When tetragonal Mg2Co5GeB2 [P4/mbm] is calculated with DFT (r2SCAN), the bulk modulus B is 171 GPa.
We ran DFT (r2SCAN) on monoclinic Cu4ZnAl [C2/m] and found that its average volume per atom is 12.2 A^3/atom.
We ran the RPA on formation and cohesion (on r2SCAN's orbitals) on SbTeBr [P3m1] and found that its RPA formation energy is -0.36 eV per atom and its cohesive energy in the random-phase approximation is 2.40 eV per atom.
When LuMnSn2 [C2/m] is calculated with DFT (r2SCAN), the average volume per atom is 24.1 A^3/atom.